Calculated properties

hybrid DFT (HSE06) run on monoclinic HfO2 (space group P21/c), Ti on Hf's site, charge +1, spin 1/2, about C1 symmetry, nucleus: Ti with 7 O at 1.88 to 2.24 Å, part of the defect, 2.07 Å from the atom with the most spin (remark: transition-metal guests' couplings missed their lab check; much of the isotropic part may be the PAW potential's error; the orbital term is left out, and may be large) finished: principal titanium-47 hyperfine parameter closest to zero = 2.68 MHz, intermediate-magnitude principal value of the ⁴⁷Ti hyperfine tensor = 3.41 MHz, ⁴⁷Ti principal hyperfine coupling constant (largest in magnitude) = 3.60 MHz, core correction A_1c to the isotropic ⁴⁷Ti HFCC = -1.80 MHz
transition-state theory on optB88-vdW//r2SCAN+rVV10 (no better than guessing on published processes) run on bare TiN(100) versus amorphous Si3N4 with 4.3 NH2 and 4.3 NH per nm², initial uptake of tricarbonyl(trimethylenemethane)ruthenium after the inhibitor butyltrihydroxysilane (100 Pa; a layer with a one-molecule gap in each cell wherever it stays), precursor at 10 Pa (remark: r2SCAN+rVV10 missed its lab check on sticking probabilities; first steps on ideal surfaces, not a film's selectivity; one patch of a glass that a learned potential made; the slab has a lower form; this approach missed its lab check on selectivity; uptake on Si3N4 is rough; uptake on TiN(100) may be too low) finished: log10 of the uptake rate on TiN(100) over that on Si3N4 at 150 °C = -31.8, log10 of the uptake rate on TiN(100) over that on Si3N4 at 250 °C = -26.2, log10 of the uptake rate on TiN(100) over that on Si3N4 at 350 °C = -22.3
hybrid DFT (HSE06) run on interstitial H in a stack of amorphous SiO2 between Mo(110) electrodes with 1.8 more O per nm², 1.0 Å from the electrode's outer plane at interface 1, 8.9×10¹³ per cm² (remark: one site in one model; only its sign was checked against measurements) finished: electron Schottky barrier shift (positive if the effective work function rises) = 0.03 eV
DFT (r2SCAN) run on adsorbed Rh atom on Si-terminated RhSi(001) (MnP type), ideal cut, lowest-energy termination (remark: this method missed its lab check on pure metals' adatoms; its lowest form is Si vacancy plus Si adatom plus Rh adatom; a lower path may exist; may depend on the cell's size; this ideal face wouldn't be stable in equilibrium) finished: energy barrier to migration at right angles to [010] = 1.92 eV, activation energy for diffusion perpendicular to [010] (formation + migration), stoichiometric crystal at 300 °C = 2.12 eV, migration energy perpendicular to [010] referenced to the lowest metastable state on the path = 1.67 eV
RPBE at r2SCAN's lattice run on 4H-SiC, C_{i}-O_{i} pair, 4H polytype, charge +2, Cs symmetry (remark: further local modes may be missing) finished: average C–C bond length over 2 bonds to the defect C = 1.414 Å, O-C bond distance at the defect site = 1.464 Å
DFT (r2SCAN) run on H interstitial near where Al2O3 meets the (0001) face of GaN, 5.1 Å into the GaN from interface 2, the N face, (000-1), of GaN against Al2O3, bonded to 1 N at charge +1, bonded to 3 Ga at charge -1 (remark: one site in one model; the same calculation in HSE06 missed its lab check) finished: (+1/-1) charge transition level above the VBM of GaN = 2.25 eV
PBEsol (partly with r2SCAN force constants) + T-matrix and Boltzmann transport run on diamond cubic Si (space group Fd-3m, #227), C_{i}, charge +1, 1 unpaired electron, no free-carrier scattering (remark: the same calculation in r2SCAN missed its lab check on dopants that give free carriers; leaves out scattering by the defect's spin or reorientation; from a small supercell, whose images affect the defect strongly) finished: defect concentration n_d that lowers κ_L by 10% at 300 K = 3.6e+18 cm^-3, defect concentration n_d that lowers κ_L by 50% at 300 K = 7.4e+19 cm^-3
B3LYP-D4/C-PCM with no outer waters run on [WO2Cl2(OH)2]²⁻ in aqueous solution, distorted octahedral, singlet finished: largest harmonic vibrational wave number ν̃ = 3751 1/cm